Computed values

- Ti5WRu6 (Immm), (001) surface, 19.4 Å film: r2SCAN average nearest-neighbor distance ⟨dNN⟩ 2.607 angstrom, film thickness (nucleus to nucleus) 17.64 angstrom, smallest interatomic separation 2.471 angstrom
- NiPdSn4 (101) surface (P4/mmm, tetragonal), 7.3 Å thick film: r2SCAN average nearest-neighbor distance ⟨dNN⟩ 2.687 angstrom, film thickness (nucleus to nucleus) 5.572 angstrom, smallest interatomic separation 2.619 angstrom